Compound  System  Functional  Remark  Molecular adsorption energy (negative if bound) [eV]
bare Cu(111) slab  SiH3(NSi2H6) adsorbed on a full inhibitor layer of butanethiol (bound by BuSH → C4H9S* + ½ H2; 6.1 per nm²), supercell area of 1.48 nm²  optB88-vdW//r2SCAN+rVV10  not checked against measurements  -0.49
bare Ru(0001)  tricarbonyl(trimethylenemethane)ruthenium adsorbed on a full inhibitor layer of acetone (bound by acetone → C3H5O* + ½ H2; 4.4 per nm²), less one molecule per cell,, 1.57 nm² cell  rev-vdW-DF2//r2SCAN+rVV10  not checked against measurements; it binds more strongly between the inhibitors  -0.65